Formula	Symmetry	Case	Method	Remark	Result
Ba2In5As5	No. 62	-	r²SCAN+rVV10	without LO-TO splitting	highest-frequency Γ mode without LO–TO splitting 213 cm-1
BaMo(PO4)2	P-1	-	r²SCAN+U	-	frequency of the highest phonon mode 1179 cm-1
Mg2InVN4	No. 31	hole carriers	r²SCAN with spin–orbit coupling	-	900 K Seebeck coefficient when doped to 1e+18 carriers per cubic centimeter 803 uV/K; 900 K Seebeck coefficient when doped to 1e+19 carriers per cubic centimeter 605 uV/K; 900 K Seebeck coefficient when doped to 1e+20 carriers per cubic centimeter 407 uV/K; 900 K Seebeck coefficient when doped to 1e+21 carriers per cubic centimeter 215 uV/K
ZrNBr	R-3m	-	r²SCAN+rVV10	-	isochoric specific heat capacity (298 K) 0.331 J/g·K
manganese phosphorus trisulfide	No. 12	-	r²SCAN+rVV10	-	isochoric specific heat capacity (298 K) 0.586 J/g·K
Sr2Pb2GdCu3O8	P4/mmm	-	r2SCAN	has imaginary modes; without LO-TO splitting	highest-frequency Γ mode without LO–TO splitting 627 cm-1
Hg2ZnTe3	No. 9	-	r²SCAN with spin–orbit coupling	The undoped crystal's own electrons and holes change the coefficient by 10 μV/K or more up to 10¹⁹ per cm³ at 300 K, up to 10¹⁹ at 600 K and up to 10²⁰ at 900 K, and the second set's often at heavier doping and lower temperature too. Those values, of which some even have their sign reversed, hang on the gap, and on giving electrons and holes the same relaxation time. r2SCAN usually makes a gap too narrow. HSE06 gives these bands a gap of 0.38 eV	undoped Seebeck coefficient along the best-conducting direction at 300 K -68 uV/K; undoped Seebeck coefficient along the best-conducting direction at 600 K -65 uV/K; undoped Seebeck coefficient along the best-conducting direction at 900 K -63 uV/K; intrinsic thermopower along the second most conductive direction at 300 K -71 uV/K; intrinsic thermopower along the second most conductive direction at 600 K -70 uV/K; intrinsic thermopower along the second most conductive direction at 900 K -69 uV/K
Sr5As3H	No. 193	-	r²SCAN+rVV10	-	ΔH_f -1.28 eV per atom
Ca4CoO6	No. 167	-	r²SCAN+U	-	volume per atom 12.1 A^3/atom
Cd2GeP4	No. 62	n-type carriers	HSE06 with spin–orbit coupling	-	300 K Seebeck coefficient when doped to 1e+18 carriers per cubic centimeter -518 uV/K; 300 K Seebeck coefficient when doped to 1e+19 carriers per cubic centimeter -323 uV/K; 300 K Seebeck coefficient when doped to 1e+20 carriers per cubic centimeter -142 uV/K; 300 K Seebeck coefficient when doped to 1e+21 carriers per cubic centimeter -25 uV/K
MnHfSe4	No. 10	600 K	r²SCAN+rVV10	-	median mean free path of heat-carrying phonons 26 nm; median group velocity of heat-carrying phonons 2.1 km s⁻¹; median relaxation time τ of the heat carriers 11 ps
BaCaMgSbAs	No. 36	-	r2SCAN	-	powder SHG coefficient 13.2 pm/V; d_max for E(2ω) ∥ E(ω) 21.8 pm/V; nonlinear optical Miller delta δ_M 0.031 pm/V